First-principles data

Within r2SCAN meta-GGA, the (100) surface of AsO8Sc2V (I-4m2, No. 119) (outermost layer 2 O, subsurface Sc2VO4As, from the bulk band edges) is found to have an ionization potential (IP) of 8.24 eV.
The (110) surface of boron oxide-II (outermost layer BO, subsurface O, from the bulk band edges) was studied in HSE06 hybrid DFT, where its ionization potential (IP) equals 9.23 eV.
The (1-10) surface of Ba2MoO6Y (P-1, No. 2) (outermost layer O, subsurface 2 Ba, from the bulk band edges) was studied in r2SCAN+U, where its ionization potential (IP) equals 2.44 eV.
The (01-12) surface of YAB (YAl3(BO3)4) (R32) (ending in O over YBO (out of YAlB2O2) and O, from the bulk band edges) was studied in HSE06 hybrid DFT, where its ionization potential (IP) equals 8.33 eV.